Simulation summary

Ba$_{3}$Mg$_{9}$Ag$_{2}$ [Immm] | r²SCAN | distance between the nearest magnesium and silver atoms 2.86 Å | minimum Mg–Mg interatomic distance 2.93 Å | distance between the nearest barium and magnesium atoms 3.57 Å | distance between the nearest barium and silver atoms 3.68 Å
ScHfP$_{2}$ [I4$_{1}$/amd] | r²SCAN | distance between the nearest hafnium and phosphorus atoms 2.63 Å | distance between the nearest scandium and phosphorus atoms 2.63 Å
CaY$_{5}$Rh$_{6}$ [Immm] | r²SCAN | distance between the nearest yttrium and rhodium atoms 2.92 Å | distance between the nearest calcium and rhodium atoms 3.00 Å
Rb2K3RuO6 [C2/m] | r²SCAN | distance between the nearest ruthenium and oxygen atoms 1.87 Å | distance between the nearest potassium and oxygen atoms 2.58 Å | distance between the nearest rubidium and oxygen atoms 2.77 Å
Li3Sc3TiSe8 [R-3m] | r²SCAN | distance between the nearest titanium and selenium atoms 2.60 Å | distance between the nearest scandium and selenium atoms 2.70 Å | distance between the nearest lithium and selenium atoms 2.75 Å
LaGa(PO$_{4}$)$_{2}$ [P-3] | r²SCAN | distance between the nearest phosphorus and oxygen atoms 1.53 Å | distance between the nearest gallium and oxygen atoms 1.94 Å | distance between the nearest lanthanum and oxygen atoms 2.67 Å
CaMg$_{2}$Ga [Cmcm] | r²SCAN | distance between the nearest magnesium and gallium atoms 2.82 Å | distance between the nearest calcium and gallium atoms 3.15 Å
Nd$_{3}$Tl$_{5}$ [Cmcm] | r²SCAN | minimum Tl–Tl interatomic distance 3.13 Å | distance between the nearest neodymium and thallium atoms 3.17 Å
TlSrMnCl$_{6}$ [P-3] | r2SCAN+U+rVV10 | distance between the nearest manganese and chlorine atoms 2.39 Å | distance between the nearest thallium and chlorine atoms 2.63 Å | distance between the nearest strontium and chlorine atoms 2.83 Å
CoCrGeO$_{6}$ [P4$_{2}$nm] | r2SCAN+U | distance between the nearest cobalt and oxygen atoms 1.87 Å | distance between the nearest chromium and oxygen atoms 1.87 Å | distance between the nearest germanium and oxygen atoms 1.87 Å
Mg$_{2}$Pt$_{3}$CuSi$_{4}$ [P-4m2] | r²SCAN | distance between the nearest platinum and silicon atoms 2.38 Å | distance between the nearest copper and silicon atoms 2.43 Å | distance between the nearest magnesium and silicon atoms 2.92 Å
CsGdTeSe [P63mc] | r2SCAN+rVV10 | distance between the nearest gadolinium and selenium atoms 2.94 Å | distance between the nearest gadolinium and tellurium atoms 3.11 Å | distance between the nearest cesium and selenium atoms 3.61 Å
RhIr$_{2}$Zn [C2/m] | r²SCAN | distance between the nearest iridium and zinc atoms 2.68 Å | distance between the nearest rhodium and iridium atoms 2.68 Å
Yb$_{2}$GeSe$_{4}$ [P2$_{1}$/m] | r2SCAN+rVV10 | distance between the nearest germanium and selenium atoms 2.37 Å | distance between the nearest ytterbium and selenium atoms 2.90 Å
NaTlTiF6 [P312] | r²SCAN | distance between the nearest titanium and fluorine atoms 1.88 Å | distance between the nearest sodium and fluorine atoms 2.28 Å | distance between the nearest thallium and fluorine atoms 2.80 Å
ZrMn$_{3}$Ni$_{12}$ [P4/mmm] | r²SCAN | distance between the nearest manganese and nickel atoms 2.49 Å | minimum Ni–Ni interatomic distance 2.50 Å | distance between the nearest zirconium and nickel atoms 2.55 Å